DFT results

crystal & space group & method & result \\
\hline
potassium sodium molybdenum fluoride K$_{2}$NaMoF$_{6}$ & Fm$\bar{3}$m & r2SCAN+U & electron density of states mass 0.35 m_e; effective density of conduction states at 300 K 5.2e+18 per cm³; distance to the next conduction band of its spin 1.24 eV; distance to the conduction bottom of the other spin 0.24 eV; hole mass 10 m_e; hole density of states mass 18 m_e \\
KTl2SbBr6 & R3 & r2SCAN+rVV10 & electron density of states mass 1.5 m_e; effective density of conduction states at 300 K 4.8e+19 per cm³; distance to the next conduction band 0.42 eV; hole mass 4.9 m_e; hole density of states mass 4.5 m_e; effective density of valence states at 300 K 2.4e+20 per cm³ \\